First-principles data

Compound; Case; Functional; Remark; Result
atomic Si adsorbed on Si-terminated tetragonal MoSi2(112); -; rev-vdW-DF2; -; "Bader net charge Q_ads 0.01 e; ΔΦ (after minus before adsorption) at one adsorbate per 1.24 nm² 0.06 eV; wavenumber of the stiffest harmonic adsorbate mode 241 cm^-1"
amorphous SiO2 with 4.1 OH per 100 Å² of surface; reaction O-H* + Ru(cymene)(chd) → O-Ru(chd)(cymene·H)* (Ru(cymene)(chd) = (1,3-cyclohexadiene)(p-cymene)ruthenium), 1.45 nm² cell; rev-vdW-DF2//r2SCAN+rVV10; "not checked against measurements; one patch of a glass that a learned potential made; the reference surface relaxed to a lower form; the slab has a lower form"; annealed-surface reaction energy, separated reactants to adsorbed products -0.84 eV